Calculated properties

Within harmonic transition-state theory on r2SCAN+rVV10//rev-vdW-DF2, the reaction Zr(Cp)* → Zr(cyclo[CCHCHCHCH])* + H* on Si-terminated ZrSi2(021) (axes c < a < b) (remark: the same calculation in rev-vdW-DF2 missed its lab check on barriers) is found to have a base-10 logarithm of the forward reaction rate constant in s⁻¹ at 200 °C of -6.6, a base-10 logarithm of the forward reaction rate constant in s⁻¹ at 300 °C of -3.3, a base-10 logarithm of the forward reaction rate constant in s⁻¹ at 400 °C of -1.0 and a base-10 logarithm of the per-site reverse rate constant in s⁻¹ at 300 °C and unit coverages of -0.7.
the decomposition of surface-bound CH<sub>3</sub>CH(CH<sub>2</sub>)OH to surface-bound CH<sub>3</sub>CH(CH)OH and hydrogen adatom on Co(0001) was studied in harmonic transition-state theory on RPBE//rev-vdW-DF2, where its base-10 logarithm of the forward reaction rate constant in s⁻¹ at 200 °C equals 8.0, its base-10 logarithm of the forward reaction rate constant in s⁻¹ at 300 °C equals 8.9, its base-10 logarithm of the forward reaction rate constant in s⁻¹ at 400 °C equals 9.5 and its base-10 logarithm of the per-site reverse rate constant in s⁻¹ at 300 °C and unit coverages equals 7.8.
the surface reaction CH<sub>2</sub>C(C)CH<sub>2</sub>(ads) + O(ads) → CH<sub>2</sub>C(C)CH(ads) + OH(ads) on Ru(0001) was studied in harmonic transition-state theory on optB88-vdW//rev-vdW-DF2 (remark: the same calculation in rev-vdW-DF2 missed its lab check on barriers), where its log10 of the forward rate coefficient in s⁻¹ per surface site at 200 °C, for unit coverages of the reactants equals -4.2, its log10 of the forward rate coefficient in s⁻¹ per surface site at 300 °C, for unit coverages of the reactants equals -1.2, its log10 of the forward rate coefficient in s⁻¹ per surface site at 400 °C, for unit coverages of the reactants equals 1.0 and its base-10 logarithm of the per-site reverse rate constant in s⁻¹ at 300 °C and unit coverages equals 5.9.
Within harmonic transition-state theory on r2SCAN+rVV10//rev-vdW-DF2, the elementary step AlCl2* + CoCl2* → AlCl3* + CoCl* on Al/Co-terminated CoAl(110) (remark: the same calculation in rev-vdW-DF2 missed its lab check on barriers; the energy of spin polarization is rev-vdW-DF2's; the program warned about an electronic state; may be too high, as its change with spin is borrowed; only an estimate, as no saddle converged; the slab's lower magnetic state isn't used) is found to have a log10 of the forward rate coefficient in s⁻¹ per surface site at 200 °C, for unit coverages of the reactants of 7.8, a log10 of the forward rate coefficient in s⁻¹ per surface site at 300 °C, for unit coverages of the reactants of 8.7, a log10 of the forward rate coefficient in s⁻¹ per surface site at 400 °C, for unit coverages of the reactants of 9.3 and a base-10 logarithm of the per-site reverse rate constant in s⁻¹ at 300 °C and unit coverages of 10.0.
SiO* dissociation to O* and Si* on the Al/Rh-terminated RhAl(110) surface was studied in harmonic transition-state theory on rev-vdW-DF2 (remark: this method missed its lab check on barriers), where its base-10 logarithm of the forward reaction rate constant in s⁻¹ at 200 °C equals 5.9, its base-10 logarithm of the forward reaction rate constant in s⁻¹ at 300 °C equals 7.1, its base-10 logarithm of the forward reaction rate constant in s⁻¹ at 400 °C equals 8.0, its base-10 logarithm of the per-site reverse rate constant in s⁻¹ at 300 °C and unit coverages equals 10.8 and its log10 of the probability of reaction per surface impingement from the gas at 300 °C equals 0.0.
the decomposition of surface-bound SiH<sub>2</sub>Br to surface-bound SiHBr and hydrogen adatom on Mo(110) was studied in harmonic transition-state theory on r2SCAN+rVV10//rev-vdW-DF2 (remark: the same calculation in rev-vdW-DF2 missed its lab check on barriers), where its base-10 logarithm of the forward reaction rate constant in s⁻¹ at 200 °C equals 12.7, its base-10 logarithm of the forward reaction rate constant in s⁻¹ at 300 °C equals 12.8, its base-10 logarithm of the forward reaction rate constant in s⁻¹ at 400 °C equals 12.9 and its base-10 logarithm of the per-site reverse rate constant in s⁻¹ at 300 °C and unit coverages equals 7.9.
the reaction Al(C2H5)3* → Al(C2H5)2* + C2H5* on Al-terminated RuAl(100) precovered with 4.7 C2H5 per nm² (1.07 nm² cell) was studied in harmonic transition-state theory on optB88-vdW//rev-vdW-DF2 (remark: the same calculation in rev-vdW-DF2 missed its lab check on clean surfaces' barriers; the barrier may be too high, as the path starts above the reactants' lowest state; the layer rearranges into a higher form than its reference, and a lower one may exist; may be too fast, as any rise to the separated fragments isn't counted), where its base-10 logarithm of the forward reaction rate constant in s⁻¹ at 200 °C equals -8.4, its base-10 logarithm of the forward reaction rate constant in s⁻¹ at 300 °C equals -5.3, its base-10 logarithm of the forward reaction rate constant in s⁻¹ at 400 °C equals -3.1 and its log10 of the probability of reaction per impinging gas molecule at 300 °C, provided the layer does not block it equals -15.6.
the reaction MoCl4* + SiCl3* → MoCl3* + SiCl4* on Si-terminated tetragonal MoSi2(112) was studied in harmonic transition-state theory on RPBE//rev-vdW-DF2 (remark: the surface itself rearranges; only an estimate, as no saddle converged), where its log10 of the forward rate coefficient in s⁻¹ per surface site at 200 °C, for unit coverages of the reactants equals -5.2, its log10 of the forward rate coefficient in s⁻¹ per surface site at 300 °C, for unit coverages of the reactants equals -2.2, its log10 of the forward rate coefficient in s⁻¹ per surface site at 400 °C, for unit coverages of the reactants equals 0.0 and its base-10 logarithm of the per-site reverse rate constant in s⁻¹ at 300 °C and unit coverages equals -10.2.
Within harmonic transition-state theory on optB88-vdW//rev-vdW-DF2, SiN(C(CH<sub>3</sub>)(NCH<sub>3</sub>))(CH<sub>3</sub>)_ad → Me-amd_ad + Si_ad at the rhodium (111) surface (Me-amd: N,N'-dimethylacetamidinate) (remark: the same calculation in rev-vdW-DF2 missed its lab check on barriers) is found to have a base-10 logarithm of the forward reaction rate constant in s⁻¹ at 200 °C of 9.7, a base-10 logarithm of the forward reaction rate constant in s⁻¹ at 300 °C of 10.2, a base-10 logarithm of the forward reaction rate constant in s⁻¹ at 400 °C of 10.6 and a base-10 logarithm of the per-site reverse rate constant in s⁻¹ at 300 °C and unit coverages of 9.1.
Within harmonic transition-state theory on optB88-vdW//rev-vdW-DF2, the reaction SiClI* → SiI* + Cl* on Ni/Si-terminated NiSi(111) (remark: the same calculation in rev-vdW-DF2 missed its lab check on barriers; the surface itself rearranges; a bond is so stretched that an adsorbate may be little more than its pieces; no saddle, as the path falls straight to the products; further bonds break past the saddle) is found to have a base-10 logarithm of the forward reaction rate constant in s⁻¹ at 200 °C of 10.3, a base-10 logarithm of the forward reaction rate constant in s⁻¹ at 300 °C of 10.7 and a base-10 logarithm of the forward reaction rate constant in s⁻¹ at 400 °C of 10.9.
the reaction Sc(CH3NC(CH3)NCH2)(Me-amd)2* → Sc(Me-amd)2* + CH3NC(CH3)NCH2* on Sc/Si-terminated ScSi(010) (axes c < a < b) (Me-amd: N,N'-dimethylacetamidinate) was studied in harmonic transition-state theory on optB88-vdW//rev-vdW-DF2 (remark: the same calculation in rev-vdW-DF2 missed its lab check on barriers; the program warned about an electronic state), where its base-10 logarithm of the forward reaction rate constant in s⁻¹ at 200 °C equals 4.8, its base-10 logarithm of the forward reaction rate constant in s⁻¹ at 300 °C equals 6.0, its base-10 logarithm of the forward reaction rate constant in s⁻¹ at 400 °C equals 6.8 and its base-10 logarithm of the per-site reverse rate constant in s⁻¹ at 300 °C and unit coverages equals 2.7.
the reaction TiCpCl3* → Ti(cyclo[CCHCHCHCH])Cl3* + H* on Si-terminated C54-TiSi2(111) precovered with 7.3 CH3 per nm² (slab area 1.36 × 10⁻¹⁴ cm² per cell) was studied in harmonic transition-state theory on rev-vdW-DF2 (remark: this method missed its lab check on clean surfaces' barriers; the surface itself rearranges; the layer rearranges into a lower form than its reference; counts from the reactant's rearranged layer; the top may be too high, as its layer is in a higher form than the reactant's; may include a further rebuilding of the surface; may be too fast, as any rise to the separated fragments isn't counted), where its base-10 logarithm of the forward reaction rate constant in s⁻¹ at 200 °C equals -10.4, its base-10 logarithm of the forward reaction rate constant in s⁻¹ at 300 °C equals -6.5 and its base-10 logarithm of the forward reaction rate constant in s⁻¹ at 400 °C equals -3.7.